First-principles data

BaGeAs2 (#122), (1 1 0)-oriented surface, 10.5 Å thick film | r2SCAN+D3(BJ)-ATM | conduction band minimum below the vacuum level 3.08 eV
Cs2CaClI3 (#71), (0 1 0)-oriented surface, 12.1 Å thick film | SG4 | conduction band minimum below the vacuum level 1.54 eV
Sc3AsTe3 (#11), (0 1 0)-oriented surface, 9.9 Å thick film | DFT (PBEsol) | conduction band minimum below the vacuum level 4.99 eV
In4P3Sb (#160), (11-20)-oriented surface, 4.3 Å thick film | HSE06 hybrid DFT | conduction band minimum below the vacuum level 3.35 eV
LaPtAs (I41md), (110) surface, 7.4 Å film | TM | conduction band minimum below the vacuum level 3.50 eV
Cu2HgSiSeTe3 (#8), (0 1 0)-oriented surface, 4.3 Å thick film | HSE06 hybrid DFT (remark: doubtful: the cells may differ in a second way, such as a distortion that only some of them made, so their differences needn't come from the stated change) | conduction band minimum below the vacuum level 3.91 eV
Fr2Na3I5 (C2/m), (010) surface, 7.4 Å film | r2SCAN meta-GGA | conduction band minimum below the vacuum level 1.74 eV
In2W3O12 (Pbcn), (100) surface, 13.5 Å film | SCAN+rVV10 | conduction band minimum below the vacuum level 4.09 eV